Computed values

Crystal & Space group & System & Functional & Remark & Result \\
\hline
UN2O4Br4 & P-1 & - & HSE06+D3(BJ) & - & calculated band gap 2.4 eV \\
Cs2KHS2O8 & C2/m & - & WC & doubtful & orientationally averaged effective hole mass (harmonic average) 6.628 m_e \\
W2B & I4/mcm & +3.6% shear strain between [001] and [100] & rev-vdW-DF2 & - & near-Fermi-level density of states (DOS, window half-width ≈ 0.2 eV) 0.560 states/eV per atom \\
ZnHfO3 (zinc hafnium oxide) & R-3 & at 6 GPa & PBEsol & - & calculated band gap 4.1 eV \\
Ti6Si2BC & C2/m & under biaxial strain of +1% in the (001) plane & MACE-MPA-0 (machine-learned potential) & - & volume per atom 14 Å³ per atom \\
C8H4P2 & P21/c & - & HSE06+D3 & doubtful & conduction-band effective mass 1.37 m_e \\
ZrSiC2 & P3m1 & - & PET-OMat-S (machine-learned potential) & - & formation enthalpy 0.0 eV atom⁻¹ \\
VPd5Si (vanadium palladium silicide) & P4/mmm & constrained to the TiPd5Si lattice & LDA (VWN) & - & magnetization M 0.2 μB/atom \\
W2TiVO8 & Cmmm & - & PBEsol & not the ground state & calculated band gap 0.0 eV \\
Ca3Cd2Ge4 & C2/m & - & HSE06 & - & near-Fermi-level density of states (DOS, window half-width ≈ 0.2 eV) 0.137 states/eV per atom \\
intermetallic Pd4CuAg & C2/m & - & PET-OMAD-S (machine-learned potential) & - & K_0 173 GPa \\
intermetallic TaFe4Au & F-43m & - & MACE-MPA-0 (machine-learned potential) & - & longitudinal wave speed c_L in a polycrystal 5.013 km s⁻¹; shear sound speed (polycrystalline) 2.707 km s⁻¹; Θ_D (elastic) 379.4 K \\
intermetallic MnNi6Mg & P-6m2 & - & r2SCAN & - & formation enthalpy -0.1 eV atom⁻¹ \\
intermetallic Pt5Cu7 & Cm & under biaxial strain of -3% in the (001) plane & CHGNet 0.3.0 (machine-learned potential) & - & volume per atom 13 Å³ per atom \\
Y2WMoGe2C & Cm & +3% uniaxial strain along [001], other dimensions held & MGGAC & doubtful: the average over energy may be far from the value at the Fermi level itself, and can even change the other way & near-Fermi-level density of states (DOS, window half-width ≈ 0.2 eV) 0.263 states/eV per atom \\
intermetallic TiMo2Ni & R-3m & - & optB88-vdW & - & near-Fermi-level density of states (DOS, window half-width ≈ 0.2 eV) 1.318 states/eV per atom; ⟨v_F⟩ 2.709 10⁵ m/s \\